Simulation summary

With DFT (r2SCAN), we obtain for the TlAlPo2(101) surface (I4/mcm) (thickness t = 10.7 Å) an E_vac − E_VBM of 4.98 eV.